Computed values

With PET-OMat-S (machine-learned potential), we obtain for Na9Sn4 (Cmcm) (shear strain of +4.5% between the [010] and [001] directions) an E(ε) − E(0) of 1.308 meV atom⁻¹ and a shear stress component of 0.304 GPa.